First-principles data

Calculations on a Ga atom (bonded to 4 O at 1.82 to 1.87 Å) (the lower in coupling of 2 such) in InGaZnO<sub>4</sub> in the amorphous state (melt-quench model no. 7, without defects) with LAK on r²SCAN geometries (remark: such values missed their lab check; a learned potential made the glass) yield a ⁷¹Ga QCC (C_Q) of 7.1 MHz.
With HSE06 on r²SCAN geometries, we obtain for a Ga atom (bonded to 4 O at 1.81 to 1.92 Å) (the higher in coupling of 2 such) in non-crystalline Ga-Zn oxide of metal composition Ga:Zn = 1:2 (melt-quench model no. 1, without defects) (remark: such values missed their lab check; a learned potential made the glass) a ⁷¹Ga QCC (C_Q) of -19.5 MHz.
Calculations on a Ga atom (bonded to 4 O; to 5 O without the defect; 2.07 Å from the defect) at an O vacancy (charge +2; the missing O was bonded to 3 Ga; nearest metals Ga at 2.1 Å, Ga at 2.4 Å, Ga at 3.0 Å, Ga at 3.2 Å and Ga at 3.5 Å) in Ga<sub>2</sub>O<sub>3</sub> in the amorphous state with LAK on r²SCAN geometries (remark: such values missed their lab check; a learned potential made the glass; the structure isn't a minimum in HSE06; includes a lasting rearrangement of the glass) yield a ⁷¹Ga QCC (C_Q) of 24.7 MHz.